Relaxed structures from a DFT study of Rh on Al's site in GaAl3P4 (P-43m)

They can include metastable forms and reference structures, such as a clean host or a free molecule. Learned potentials proposed many of the starting structures, and made any amorphous part.

A periodic cell (Al17Ga6P24Rh), relaxed in r2SCAN:
48
Lattice="-5.4726 -5.4726 5.4726 -5.4726 5.4726 5.4726 -5.4726 0 -10.9453" pbc="T T T"
P -6.859 -1.322 -9.542
P -9.588 -1.376 -6.821
P -6.961 1.487 -6.828
Al -8.12 -2.712 -5.528
Ga -5.463 0.085 -5.542
Ga -10.955 -5.39 -5.409
Ga -10.967 -0.077 -5.39
Al -8.298 2.762 -5.415
P -6.791 -1.335 -4.155
P -9.451 -3.997 -4.116
P -9.612 1.352 -4.071
P -12.303 -1.48 -3.948
Al -8.197 -0.026 -2.779
Rh -10.948 -2.905 -2.745
Al -13.702 -0.02 -2.693
Al -2.736 0.013 -2.735
Al -10.946 2.759 -2.736
P -9.601 -1.49 -1.522
P -4.097 -1.372 -1.38
P -12.28 1.354 -1.401
P -6.859 1.359 -1.392
P -9.56 4.149 -1.404
Al -8.196 -2.757 -0.05
Ga -10.928 -0.079 -0.085
Ga -5.489 -0.006 -0.015
Al -8.213 2.752 -0.024
P -6.861 -1.374 1.349
P -9.562 1.333 1.314
P -9.56 -4.082 1.352
P -12.303 -1.377 1.353
P -4.158 1.369 1.383
P -6.85 4.101 1.379
Al -10.937 -2.741 2.734
Al -5.485 -2.736 2.739
Al -13.627 0.03 2.717
Al -8.212 -0.004 2.736
Al -10.914 2.733 2.688
Al -2.788 0.033 2.759
Al -5.508 2.733 2.783
P -6.86 -4.078 4.124
P -9.562 -1.377 4.123
P -12.262 1.371 4.091
P -6.86 1.333 4.158
P -4.158 4.135 4.154
Al -8.227 -2.754 5.525
Ga -10.93 -0.005 5.486
Al -8.208 2.753 5.499
P -9.565 1.364 6.865

A periodic cell (Al17Ga6P24Rh, atomic moments summing to 1.3 μB), relaxed in r2SCAN:
48
Lattice="-5.4726 -5.4726 5.4726 -5.4726 5.4726 5.4726 -5.4726 0 -10.9453" pbc="T T T"
P -6.833 -1.343 -9.571
Al -8.193 0.051 -8.221
P -9.545 -1.353 -6.856
P -6.852 1.462 -6.833
Ga -10.948 -5.425 -5.467
Al -8.171 -2.727 -5.509
Ga -10.947 -0.045 -5.466
Ga -5.471 0.047 -5.482
Al -8.249 2.748 -5.435
P -9.571 -4.012 -4.11
P -6.828 -1.363 -4.122
P -9.597 1.34 -4.089
Rh -10.948 -2.737 -2.735
Al -13.669 -0.042 -2.73
Al -8.226 -0.043 -2.744
Al -2.737 -0.007 -2.736
Al -10.947 2.739 -2.736
Al -5.503 2.733 -2.737
P -6.826 -4.095 -1.357
P -9.577 -1.459 -1.361
P -4.096 -1.379 -1.366
P -12.297 1.341 -1.384
P -6.868 1.347 -1.373
P -9.587 4.129 -1.375
Al -8.183 -2.754 0.034
Ga -10.945 -0.043 -0.008
Ga -5.478 -0.01 -0.004
Al -8.221 2.741 -0.014
P -9.576 -4.096 1.388
P -12.346 -1.352 1.385
P -6.828 -1.371 1.384
P -9.573 1.356 1.356
P -4.123 1.377 1.358
P -6.85 4.095 1.366
Al -5.446 -2.738 2.736
Al -8.211 -0.005 2.736
Al -13.698 0.051 2.748
Al -10.937 2.735 2.727
Al -5.485 2.735 2.747
P -6.844 -4.095 4.085
P -9.592 -1.374 4.087
P -6.848 1.354 4.119
P -4.121 4.109 4.121
Al -8.237 -2.754 5.44
Ga -10.941 -0.01 5.474
Al -8.199 2.74 5.488
P -6.847 -1.458 6.836
P -9.556 1.349 6.846

A periodic cell (Al17Ga6P24Rh, charge +2), relaxed in r2SCAN:
48
Lattice="-5.4726 -5.4726 5.4726 -5.4726 5.4726 5.4726 -5.4726 0 -10.9453" pbc="T T T"
P -6.801 1.411 -6.879
P -9.588 4.118 -6.823
Al -8.206 -2.679 -5.486
Ga -10.895 0.021 -5.5
Ga -5.407 -0.002 -5.464
Al -8.215 2.791 -5.458
P -9.633 -4.049 -4.053
P -12.257 -1.407 -4.062
P -6.833 -1.355 -4.119
P -9.568 1.377 -4.116
Al -8.195 0.016 -2.786
Rh -10.954 -2.728 -2.729
Al -13.695 0.014 -2.686
Al -2.737 -0.011 -2.739
Al -10.948 2.743 -2.737
Al -5.481 2.731 -2.711
P -9.635 -1.409 -1.412
P -4.1 -1.376 -1.375
P -6.859 1.346 -1.365
P -12.328 1.382 -1.354
P -9.573 4.089 -1.364
Al -8.197 -2.788 0.006
Ga -10.997 0.021 0.022
Ga -5.476 -0.019 -0.011
Ga -0.068 0.002 -0.01
Al -8.199 2.724 0.008
P -6.855 -1.376 1.349
P -9.58 -4.092 1.384
P -12.326 -1.351 1.39
P -9.564 1.346 1.36
P -4.126 1.37 1.368
P -6.842 4.097 1.373
Al -5.466 -2.744 2.708
Al -8.21 -0.026 2.736
Al -2.738 0.005 2.676
Al -10.932 2.731 2.724
Al -5.488 2.732 2.749
Al -13.683 0.006 2.797
P -6.842 -4.091 4.088
P -9.565 -1.376 4.12
P -4.097 -1.354 4.084
P -6.854 1.346 4.112
P -12.293 1.37 4.104
Al -8.222 -2.786 5.466
Ga -10.942 -0.018 5.48
Al -8.22 2.723 5.464
P -9.559 1.345 6.837
P -6.848 4.091 6.836

A periodic cell (Al17Ga6P24Rh, charge -2), relaxed in r2SCAN:
48
Lattice="-5.4726 -5.4726 5.4726 -5.4726 5.4726 5.4726 -5.4726 0 -10.9453" pbc="T T T"
P -6.813 -1.302 -9.567
Al -8.156 0.116 -8.187
P -9.498 -1.347 -6.865
P -6.849 1.542 -6.834
Ga -10.882 -5.372 -5.458
Al -8.134 -2.77 -5.527
Ga -5.523 0.104 -5.509
Al -8.265 2.702 -5.438
P -9.551 -3.931 -4.132
P -6.816 -1.364 -4.129
P -9.612 1.311 -4.074
Al -13.618 -0.101 -2.775
Al -5.524 2.751 -2.768
Rh -10.938 -2.712 -2.748
Al -8.256 -0.101 -2.716
Al -2.729 0.009 -2.747
Al -10.937 2.739 -2.745
P -6.821 -4.07 -1.354
P -4.09 -1.359 -1.364
P -12.26 1.31 -1.416
P -6.876 1.36 -1.393
P -9.59 4.172 -1.395
P -9.547 -1.523 -1.343
Ga -10.905 -0.106 -0.039
Ga -5.479 0.023 -0.002
Al -8.231 2.77 -0.041
Al -8.165 -2.711 0.056
P -9.57 1.377 1.338
P -4.106 1.403 1.339
P -6.84 4.114 1.344
P -9.572 -4.086 1.386
P -6.793 -1.351 1.413
P -12.378 -1.346 1.375
Al -5.406 -2.721 2.747
Al -8.202 0.034 2.727
Al -13.717 0.119 2.699
Al -10.931 2.75 2.721
Al -5.473 2.75 2.735
P -9.607 -1.354 4.042
P -6.83 -4.087 4.065
P -6.832 1.375 4.116
P -4.113 4.107 4.11
Al -8.235 -2.713 5.397
Ga -5.495 -0.104 5.493
Ga -10.92 0.021 5.454
Al -8.172 2.77 5.495
P -6.855 -1.522 6.796
P -9.525 1.358 6.846

A periodic cell (Al17Ga6P24Rh, charge -2, atomic moments summing to 1.3 μB), relaxed in r2SCAN:
48
Lattice="-5.4726 -5.4726 5.4726 -5.4726 5.4726 5.4726 -5.4726 0 -10.9453" pbc="T T T"
P -6.845 -1.339 -9.561
Al -8.21 0.028 -8.157
P -9.583 -1.379 -6.831
P -6.9 1.41 -6.809
Al -8.184 -2.762 -5.489
Ga -5.521 0.037 -5.5
Al -8.236 2.71 -5.456
Ga -10.9 -5.436 -5.448
Ga -10.984 -0.051 -5.421
P -9.519 -4.065 -4.138
P -6.844 -1.37 -4.101
P -9.601 1.359 -4.082
P -12.266 -1.437 -4.029
Al -13.646 -0.035 -2.758
Rh -10.947 -2.874 -2.738
Al -5.479 -2.735 -2.746
Al -8.246 -0.035 -2.716
Al -2.738 0.017 -2.736
Al -10.948 2.736 -2.736
P -6.841 -4.1 -1.371
P -9.625 -1.439 -1.446
P -4.107 -1.364 -1.37
P -12.292 1.358 -1.39
P -6.851 1.376 -1.378
P -9.577 4.132 -1.384
Ga -10.907 -0.052 -0.054
Al -8.242 -2.703 -0.042
Ga -5.482 0.014 0.005
Al -8.221 2.757 -0.014
P -9.571 -4.096 1.359
P -12.31 -1.377 1.358
P -6.852 -1.368 1.37
P -9.574 1.376 1.361
P -4.108 1.373 1.373
P -6.841 4.111 1.371
Al -10.946 -2.733 2.723
Al -5.477 -2.732 2.749
Al -13.683 0.027 2.686
Al -8.211 0.018 2.737
Al -5.471 2.737 2.747
P -6.85 -4.095 4.114
P -9.57 -1.37 4.103
P -6.847 1.376 4.113
P -4.104 4.101 4.1
Al -8.179 -2.702 5.516
Ga -10.939 0.014 5.467
Al -8.201 2.756 5.489
P -9.57 1.375 6.853

A periodic cell (Al17Ga6P24Rh, charge -4), relaxed in r2SCAN:
48
Lattice="-5.4726 -5.4726 5.4726 -5.4726 5.4726 5.4726 -5.4726 0 -10.9453" pbc="T T T"
P -6.833 -1.358 -9.575
Al -8.159 0.024 -8.135
P -6.786 1.404 -6.884
P -9.57 -1.39 -6.832
Ga -5.585 0.003 -5.493
Al -8.16 2.656 -5.522
Al -8.258 -2.817 -5.427
P -9.63 -4.075 -4.073
P -12.25 -1.424 -4.07
P -6.888 -1.411 -4.061
P -9.578 1.361 -4.101
P -4.119 1.361 -4.113
Al -13.606 -0.048 -2.797
Rh -10.943 -2.756 -2.738
Al -5.503 -2.736 -2.717
Al -8.282 -0.047 -2.678
Al -2.742 0.027 -2.736
Al -10.946 2.71 -2.737
P -6.873 -4.101 -1.368
P -9.636 -1.42 -1.405
P -4.117 -1.352 -1.363
P -12.309 1.36 -1.373
P -6.845 1.389 -1.37
P -9.587 4.115 -1.371
Al -8.277 -2.681 -0.04
Ga -16.312 0 0.013
Ga -10.896 -0.047 -0.042
Ga -5.481 0.029 0.02
Al -8.224 2.761 -0.006
P -12.321 -1.389 1.358
P -6.853 -1.361 1.39
P -9.586 1.407 1.391
P -4.077 1.37 1.372
P -6.836 4.123 1.367
Al -10.948 -2.723 2.717
Al -13.733 0.025 2.662
Al -8.212 0.045 2.741
Al -5.451 2.738 2.721
Al -5.475 -2.725 2.759
P -6.835 -4.112 4.111
P -9.574 -1.361 4.092
P -6.834 1.407 4.086
Al -8.144 -2.682 5.513
Ga -10.947 0.031 5.456
Ga -5.519 -0.049 5.515
Al -8.198 2.76 5.48
P -9.576 1.387 6.845
P -9.531 -1.411 9.531

A periodic cell (Al17Ga6P24Rh, charge -3, atomic moments summing to 0.7 μB), relaxed in r2SCAN:
48
Lattice="-5.4726 -5.4726 5.4726 -5.4726 5.4726 5.4726 -5.4726 0 -10.9453" pbc="T T T"
P -6.822 -1.331 -9.574
Al -8.164 0.063 -8.163
P -6.825 1.447 -6.85
P -9.54 -1.368 -6.845
Ga -10.859 -5.42 -5.46
Al -8.202 -2.797 -5.474
Ga -5.553 0.048 -5.493
Al -8.209 2.675 -5.482
P -9.586 -4.017 -4.097
P -12.292 -1.451 -4.116
P -6.855 -1.392 -4.094
P -9.594 1.34 -4.088
Al -13.617 -0.068 -2.789
Rh -10.952 -2.741 -2.741
Al -5.482 -2.729 -2.734
Al -8.265 -0.069 -2.697
Al -2.737 0.021 -2.74
Al -10.944 2.723 -2.742
P -6.847 -4.087 -1.361
P -9.589 -1.461 -1.379
P -4.105 -1.354 -1.363
P -12.289 1.338 -1.395
P -6.86 1.382 -1.383
P -9.591 4.139 -1.38
Al -8.222 -2.689 0.003
Ga -10.898 -0.071 -0.044
Ga -5.481 0.03 0.007
Al -8.228 2.766 -0.022
P -9.579 -4.098 1.37
P -12.345 -1.368 1.362
P -6.822 -1.355 1.399
P -9.578 1.393 1.366
P -4.092 1.389 1.355
P -6.839 4.121 1.356
Al -10.97 -2.721 2.707
Al -8.206 0.039 2.733
Al -13.721 0.063 2.683
Al -5.461 2.75 2.726
Al -5.446 -2.721 2.756
P -6.837 -4.097 4.092
P -9.592 -1.356 4.065
P -6.835 1.399 4.095
Al -8.19 -2.688 5.46
Ga -5.511 -0.064 5.5
Ga -10.933 0.027 5.455
Al -8.186 2.767 5.486
P -9.556 1.38 6.845
P -9.557 -1.387 9.558

A periodic cell (Al17Ga6P24Rh, charge -1, atomic moments summing to 0.7 μB), relaxed in r2SCAN:
48
Lattice="-5.4726 -5.4726 5.4726 -5.4726 5.4726 5.4726 -5.4726 0 -10.9453" pbc="T T T"
P -6.831 -1.302 -9.554
Al -8.206 0.084 -8.183
P -9.546 -1.354 -6.851
P -6.932 1.502 -6.767
P -9.6 4.113 -6.816
Ga -10.914 -5.386 -5.453
Al -8.118 -2.731 -5.55
Ga -5.503 0.088 -5.489
Ga -10.968 -0.089 -5.419
Al -8.297 2.744 -5.387
P -9.482 -3.975 -4.172
P -6.819 -1.356 -4.123
P -9.624 1.334 -4.057
P -12.273 -1.513 -4.037
Rh -10.943 -2.926 -2.734
Al -13.64 -0.071 -2.737
Al -8.251 -0.072 -2.727
Al -2.736 0.011 -2.731
Al -5.5 2.739 -2.733
Al -10.945 2.758 -2.732
P -6.815 -4.083 -1.351
P -9.616 -1.517 -1.424
P -4.097 -1.366 -1.362
P -12.264 1.334 -1.408
P -6.881 1.354 -1.38
P -9.584 4.169 -1.382
Al -8.204 -2.725 0.007
Ga -10.917 -0.088 -0.046
Ga -5.488 0.01 0.001
Al -8.228 2.763 -0.02
P -9.572 1.356 1.341
P -9.571 -4.083 1.387
P -12.341 -1.353 1.389
P -6.835 -1.363 1.384
P -4.126 1.39 1.359
P -6.847 4.107 1.372
Al -5.446 -2.731 2.742
Al -8.207 0.016 2.743
Al -13.681 0.083 2.72
Al -10.931 2.739 2.72
Al -5.486 2.737 2.761
P -6.847 -4.082 4.096
P -9.583 -1.364 4.098
P -6.843 1.357 4.145
Al -8.212 -2.722 5.475
Ga -10.928 0.009 5.481
Al -8.19 2.763 5.505
P -9.538 1.356 6.864

A periodic cell (Al17Ga6P24Rh, charge -1, atomic moments summing to 1.9 μB), relaxed in r2SCAN:
48
Lattice="-5.4726 -5.4726 5.4726 -5.4726 5.4726 5.4726 -5.4726 0 -10.9453" pbc="T T T"
Al -8.193 0.007 -8.194
P -6.83 1.376 -6.85
Al -8.228 -2.753 -5.461
Ga -5.5 0 -5.481
Al -8.194 2.719 -5.483
P -9.594 -4.094 -4.092
P -12.295 -1.381 -4.094
P -6.858 -1.375 -4.094
P -9.577 1.369 -4.104
P -4.108 1.366 -4.107
Al -13.661 -0.009 -2.751
Rh -10.949 -2.741 -2.734
Al -5.486 -2.736 -2.734
Al -8.231 -0.009 -2.722
Al -2.739 0.007 -2.737
Al -10.948 2.729 -2.736
P -6.848 -4.105 -1.366
P -15.034 -1.375 -1.378
P -9.597 -1.382 -1.379
P -4.105 -1.371 -1.371
P -12.317 1.369 -1.367
P -6.843 1.372 -1.367
P -9.58 4.102 -1.368
Al -8.23 -2.724 -0.012
Ga -16.393 0.002 0.006
Ga -10.936 -0.012 -0.011
Ga -5.473 0.001 0.002
Al -8.214 2.74 -0.001
P -12.318 -1.368 1.369
P -6.846 -1.37 1.372
P -9.578 1.377 1.377
P -4.098 1.368 1.367
P -6.842 4.103 1.372
Al -10.949 -2.735 2.73
Al -5.474 -2.736 2.742
Al -13.7 0.009 2.722
Al -8.21 0.006 2.736
Al -5.462 2.738 2.735
P -6.842 -4.107 4.106
P -9.575 -1.371 4.099
P -4.104 -1.37 4.103
P -6.841 1.377 4.096
Al -8.19 -2.722 5.484
Ga -10.946 0 5.469
Ga -5.483 -0.011 5.482
Al -8.206 2.739 5.474
P -9.578 1.372 6.84
P -6.841 4.103 6.84

A periodic cell (Al17Ga6P24Rh, charge +1, atomic moments summing to 0.6 μB), relaxed in r2SCAN:
48
Lattice="-5.4726 -5.4726 5.4726 -5.4726 5.4726 5.4726 -5.4726 0 -10.9453" pbc="T T T"
P -6.854 -1.352 -9.558
P -6.887 1.446 -6.85
Al -8.164 -2.697 -5.504
Ga -5.433 0.038 -5.505
Ga -10.927 -0.025 -5.446
Al -8.256 2.776 -5.439
P -9.533 -4.031 -4.09
P -6.813 -1.343 -4.137
P -9.587 1.366 -4.093
P -12.29 -1.431 -4.012
Al -8.194 -0.002 -2.781
Rh -10.949 -2.802 -2.74
Al -13.703 0.002 -2.692
Al -2.736 -0.003 -2.737
Al -10.948 2.748 -2.736
Al -5.47 2.73 -2.726
P -9.614 -1.438 -1.458
P -4.097 -1.379 -1.377
P -12.308 1.368 -1.377
P -6.857 1.354 -1.377
P -9.566 4.118 -1.387
Al -8.197 -2.774 -0.022
Ga -10.966 -0.024 -0.028
Ga -5.481 -0.016 -0.014
Al -8.209 2.737 -0.01
P -6.859 -1.376 1.348
P -9.564 1.34 1.34
P -9.568 -4.09 1.367
P -12.313 -1.366 1.372
P -4.144 1.369 1.374
P -6.847 4.095 1.376
Al -5.477 -2.739 2.725
Al -8.21 -0.015 2.736
Al -2.766 0.019 2.718
Al -10.925 2.733 2.706
Al -13.651 0.017 2.757
Al -5.497 2.733 2.766
P -6.851 -4.087 4.105
P -9.562 -1.378 4.121
P -4.106 -1.366 4.105
P -6.856 1.339 4.135
P -12.276 1.37 4.1
P -4.136 4.128 4.137
Ga -5.514 -5.434 5.501
Al -8.225 -2.773 5.494
Ga -10.937 -0.015 5.483
Al -8.212 2.737 5.484
P -9.567 1.357 6.849

A periodic cell (Al35Ga12P48Rh, atomic moments summing to 1.3 μB), relaxed in r2SCAN:
96
Lattice="5.4726 10.9453 5.4726 5.4726 5.4726 -10.9453 -5.4726 10.9453 -5.4726" pbc="T T T"
Al 2.732 10.95 -13.684
Al 0.003 13.702 -13.681
Al 2.725 16.457 -13.679
Al 2.714 21.84 -13.683
P 4.097 12.312 -12.309
P 1.365 15.075 -12.315
P 4.081 23.245 -12.317
Ga 0.001 10.953 -10.95
Al 2.731 13.689 -10.951
Ga -0.003 16.461 -10.953
Ga 5.476 5.523 -10.933
Ga 5.465 10.915 -10.938
Al 2.757 19.137 -10.92
Ga 5.472 21.896 -10.942
P 4.115 9.495 -9.574
P 1.386 12.305 -9.577
P 6.837 12.291 -9.571
P 4.107 15.042 -9.576
P -1.368 15.063 -9.585
P 1.378 17.785 -9.557
P 4.112 20.527 -9.57
Al 2.758 5.522 -8.214
Rh 5.474 8.198 -8.211
Al 2.753 10.906 -8.215
Al 0.011 13.685 -8.221
Al 5.473 13.666 -8.209
Al 2.744 16.406 -8.202
Al 0.005 19.154 -8.2
Al 5.474 19.154 -8.209
Al 2.743 21.893 -8.208
P -1.365 12.318 -6.86
P 6.833 20.529 -6.852
P 4.111 6.933 -6.831
P 6.829 9.475 -6.843
P 1.358 9.582 -6.842
P 4.108 12.291 -6.848
P 1.376 15.041 -6.838
P 6.839 15.044 -6.843
P 4.1 17.791 -6.844
P 1.373 20.528 -6.841
P 4.103 23.276 -6.846
Al 2.738 2.748 -5.476
Ga -0.003 5.48 -5.476
Al -2.738 8.221 -5.472
Al 2.714 8.235 -5.45
Ga 5.478 10.905 -5.485
Ga -0.003 10.953 -5.475
Al -2.717 13.704 -5.5
Al 2.745 13.665 -5.475
Al 8.215 13.691 -5.468
Ga 0.007 16.419 -5.471
Ga 5.471 16.418 -5.476
Al 2.737 19.157 -5.471
Al 8.193 19.15 -5.494
P 1.358 6.847 -4.095
P -1.381 9.595 -4.104
P 4.105 9.577 -4.089
P 1.375 12.31 -4.1
P 6.849 12.306 -4.114
P -4.092 12.4 -4.102
P -1.357 15.047 -4.107
P 4.106 15.047 -4.108
P 9.584 15.077 -4.103
P 1.372 17.793 -4.098
P 6.834 17.796 -4.111
P 4.103 20.529 -4.109
Al 2.736 5.477 -2.74
Al -0.012 8.219 -2.729
Al 2.74 10.944 -2.727
Al 0.008 13.681 -2.735
Al 5.485 13.687 -2.743
Al 2.737 16.414 -2.737
Al -0.011 19.151 -2.73
Al 5.467 19.159 -2.739
Al 2.732 21.892 -2.743
P 1.366 4.109 -1.382
P 4.103 6.84 -1.369
P 1.371 9.572 -1.361
P -1.358 12.318 -1.365
P 4.108 12.326 -1.371
P 1.369 15.054 -1.367
P 6.86 15.074 -1.378
P 4.097 17.795 -1.374
P 1.36 20.538 -1.361
Al 2.732 8.192 0.007
Ga 0.004 10.942 0.005
Ga 5.472 10.946 -0.001
Al 2.738 13.686 0.001
P 4.101 9.572 1.367
P 1.373 12.317 1.369
P 6.841 12.321 1.364
P 4.101 15.058 1.365
P 1.369 17.801 1.369
Al 2.732 10.938 2.732
Al 5.47 13.686 2.727
P 4.095 12.32 4.087

A periodic cell (Al35Ga12P48Rh, charge +2), relaxed in r2SCAN:
96
Lattice="5.4726 10.9453 5.4726 5.4726 5.4726 -10.9453 -5.4726 10.9453 -5.4726" pbc="T T T"
P 1.316 17.836 -15.021
Al 2.738 16.424 -13.638
P 4.111 12.305 -12.301
P 1.374 15.036 -12.309
P 4.084 23.246 -12.312
Al -2.726 13.681 -10.957
Ga 0.002 10.944 -10.937
Al 2.753 13.682 -10.927
Ga 0.048 16.417 -10.933
Al 2.742 19.126 -10.94
P 1.389 12.298 -9.566
P -1.367 15.06 -9.588
P 4.108 15.065 -9.575
P 1.372 17.797 -9.562
P 4.095 20.526 -9.586
P 6.839 23.253 -9.568
P 4.192 9.527 -9.507
Rh 5.481 8.188 -8.196
Al 2.739 10.954 -8.153
Al 0.01 13.695 -8.201
Al 5.475 13.708 -8.206
Al 2.748 16.424 -8.197
Al 0.007 19.167 -8.195
Al 5.479 19.161 -8.203
Al 2.735 21.882 -8.208
Al 5.474 24.617 -8.208
P 4.142 6.884 -6.874
P 6.772 9.544 -6.893
P 1.349 9.589 -6.836
P -1.387 12.325 -6.835
P 4.102 12.344 -6.84
P 1.368 15.063 -6.839
P 6.841 15.068 -6.841
P 4.104 17.804 -6.841
P 1.369 20.53 -6.834
P 6.86 20.532 -6.823
P 4.109 23.254 -6.847
Ga -0.003 5.486 -5.483
Al -2.748 8.21 -5.46
Al 2.727 8.267 -5.464
Ga -0.009 10.972 -5.457
Ga 5.419 10.97 -5.458
Al -2.727 13.74 -5.483
Al 2.729 13.706 -5.46
Al 8.194 13.681 -5.489
Ga 0.01 16.445 -5.476
Ga 5.46 16.425 -5.478
Ga 10.892 16.412 -5.492
Al 8.211 19.125 -5.469
Al 2.736 19.165 -5.467
P 1.377 6.853 -4.12
P -1.385 9.595 -4.103
P 4.102 9.587 -4.087
P 1.371 12.329 -4.1
P 6.848 12.306 -4.114
P 9.574 15.039 -4.107
P -1.353 15.059 -4.107
P 4.103 15.065 -4.099
P 1.37 17.805 -4.094
P 6.831 17.8 -4.103
P 4.097 20.535 -4.096
Al 8.198 16.417 -2.783
Al -2.727 5.468 -2.735
Al 2.753 5.499 -2.749
Al 0.007 8.229 -2.732
Al 2.736 10.971 -2.724
Al 0.012 13.694 -2.731
Al 5.475 13.692 -2.749
Al 2.734 16.431 -2.731
Al -0.018 19.158 -2.736
Al 5.457 19.165 -2.736
Al 2.724 21.902 -2.74
P 1.374 4.116 -1.391
P 4.104 6.858 -1.37
P 1.37 9.592 -1.37
P -1.36 12.325 -1.371
P 4.112 12.337 -1.369
P 1.374 15.058 -1.369
P 6.858 15.065 -1.372
P 4.097 17.806 -1.366
P 1.364 20.532 -1.356
Ga 0.066 5.499 -0.01
Al 2.747 8.234 -0.008
Ga 0.01 10.954 0.009
Ga 5.474 10.958 -0.004
Al 2.739 13.692 0
Ga 0 16.414 -0.002
P 1.376 6.872 1.373
P 4.107 9.59 1.367
P 1.371 12.33 1.371
P 6.845 12.33 1.362
P 4.112 15.062 1.36
Al 2.739 5.481 2.69
Al 2.728 10.949 2.724
Al 5.473 13.691 2.718
P 4.1 12.329 4.088

A periodic cell (Al35Ga12P48Rh, charge -2, atomic moments summing to 1.3 μB), relaxed in r2SCAN:
96
Lattice="5.4726 10.9453 5.4726 5.4726 5.4726 -10.9453 -5.4726 10.9453 -5.4726" pbc="T T T"
Al 2.733 10.943 -13.67
Al 0.001 13.703 -13.679
Al 2.706 21.839 -13.657
P 4.091 12.31 -12.303
P 1.362 15.075 -12.319
Al 2.718 13.687 -10.961
Ga -0.062 16.463 -10.989
Al 2.701 19.183 -10.993
Al 2.774 8.235 -10.897
Ga 0.013 10.949 -10.947
Ga 5.422 10.886 -10.894
Al -2.734 13.678 -10.94
Ga 5.463 21.897 -10.944
P 1.383 12.314 -9.577
P 6.84 12.296 -9.576
P -1.374 15.045 -9.571
P 4.103 15.041 -9.583
P 1.364 17.788 -9.597
P 6.844 17.781 -9.565
P 4.099 20.516 -9.583
P 6.839 23.26 -9.568
P 4.147 9.504 -9.495
Al 2.749 5.495 -8.168
Rh 5.481 8.086 -8.217
Al 0.011 8.199 -8.209
Al -2.725 10.936 -8.212
Al 2.763 10.897 -8.238
Al 0.007 13.671 -8.235
Al 5.473 13.662 -8.212
Al 2.724 16.418 -8.233
Al 8.223 16.417 -8.192
Al 5.473 19.164 -8.209
Al 2.739 21.892 -8.22
P 6.795 9.504 -6.92
P -1.341 12.308 -6.875
P 4.103 12.298 -6.851
P 1.373 15.041 -6.855
P 4.099 17.781 -6.858
P 4.045 6.892 -6.834
P 1.364 9.57 -6.842
P 6.842 15.042 -6.841
P 9.579 17.783 -6.823
P 1.367 20.52 -6.848
P 6.847 20.511 -6.836
P 4.105 23.26 -6.848
Ga 0.005 5.467 -5.459
Al -2.733 8.204 -5.47
Al 2.713 8.18 -5.465
Ga -0.002 10.934 -5.483
Ga 5.518 10.888 -5.525
Al -2.716 13.65 -5.483
Al 2.741 13.661 -5.489
Al 8.227 13.692 -5.457
Ga 0.003 16.406 -5.476
Ga 5.476 16.419 -5.47
Al 2.741 19.151 -5.482
Ga -5.412 10.982 -5.433
P 1.354 6.828 -4.064
P -1.357 9.557 -4.104
P 4.101 9.57 -4.117
P -4.035 12.344 -4.121
P 1.372 12.309 -4.103
P 6.843 12.314 -4.111
P -1.362 15.046 -4.111
P 4.1 15.035 -4.109
P 9.582 15.073 -4.097
P 1.374 17.786 -4.109
P 6.846 17.778 -4.102
P 4.11 20.513 -4.113
Al 5.469 8.203 -2.755
Al -2.746 10.962 -2.774
Al 0.001 2.728 -2.716
Al 2.724 5.448 -2.722
Al -0.018 8.185 -2.723
Al 2.737 10.92 -2.747
Al -0.009 13.673 -2.742
Al 5.477 13.668 -2.737
Al 2.738 16.408 -2.74
Al 0.007 19.148 -2.729
P 1.367 4.093 -1.352
P 4.104 6.838 -1.374
P 1.363 9.564 -1.368
P -1.374 12.312 -1.375
P 4.087 12.31 -1.377
P 1.365 15.046 -1.37
P 6.829 15.033 -1.363
P -1.379 17.788 -1.38
P 4.101 17.779 -1.372
P 1.381 20.513 -1.378
Al 2.725 8.188 0.005
Ga -0.004 10.948 -0.005
Ga 5.466 10.942 -0.001
Al 2.731 13.677 0.006
P 4.102 9.565 1.369
P 6.84 12.308 1.37
P 4.099 15.04 1.377
